PET-OMat-S (machine-learned potential) run on TiRhCuSn (space group F-43m) (remark: doubtful: the cell is unstable against strain in DFT) finished: shear modulus (Hill average) = 26.62 GPa, Young's modulus (Hill average) = 75.39 GPa, elastic constant C11 = 157.7 GPa, elastic constant C12 = 145.6 GPa, elastic constant C44 = 62.81 GPa, Poisson's ratio (Hill average) = 0.416
rigid-ion Morse (force field) run on Ca2ZnO3 (space group #36) finished: shear modulus (Hill average) = 24.52 GPa, Young's modulus (Hill average) = 67.92 GPa, Poisson's ratio (Hill average) = 0.385, longitudinal speed of sound in a polycrystal = 6.019 km/s, transverse speed of sound in a polycrystal = 2.602 km/s, elastic Debye temperature = 356.5 K
MACE-MPA-0 (machine-learned potential) run on Sr3Sc2O5S (space group #123) finished: shear modulus (Hill average) = 35.01 GPa, Young's modulus (Hill average) = 94.46 GPa, elastic constant C11 = 176.1 GPa, elastic constant C12 = 98.36 GPa, elastic constant C13 = 60.90 GPa, elastic constant C33 = 156.6 GPa
GGA-PBEsol run on LuSc2InN4 (space group #139) finished: shear modulus (Hill average) = 132.5 GPa, Young's modulus (Hill average) = 324.2 GPa, elastic constant C11 = 361.5 GPa, elastic constant C12 = 105.8 GPa, elastic constant C13 = 117.8 GPa
MACE-MPA-0 (machine-learned potential) run on HfZr3Pt2N2 (space group #156) finished: shear modulus (Hill average) = 53.10 GPa, Young's modulus (Hill average) = 143.3 GPa, elastic constant C11 = 219.3 GPa, elastic constant C12 = 112.8 GPa, elastic constant C13 = 134.7 GPa, elastic constant C33 = 223.1 GPa
r²SCAN run on Ag2Cd2I3Cl3 (space group Cm) finished: shear modulus (Hill average) = 4.79 GPa, Young's modulus (Hill average) = 13.38 GPa, highest zone-centre vibration of the computed cell = 192.9 cm⁻¹, energy of mixing from AgCdCl3 and AgCdI3 in the C2/m structure = 33.26 meV/atom, Poisson's ratio (Hill average) = 0.398, longitudinal speed of sound in a polycrystal = 2.361 km/s
WC run on Ti2N2O (space group I4/mmm) finished: shear modulus (Hill average) = 42.16 GPa, Young's modulus (Hill average) = 117.3 GPa, elastic constant C11 = 218.0 GPa, elastic constant C12 = 187.7 GPa, elastic constant C13 = 136.2 GPa
GGA-PBEsol run on Pb3S2Se (space group #15) finished: shear modulus (Hill average) = 31.58 GPa, Young's modulus (Hill average) = 80.06 GPa, Poisson's ratio (Hill average) = 0.268, longitudinal speed of sound in a polycrystal = 3.538 km/s, transverse speed of sound in a polycrystal = 1.993 km/s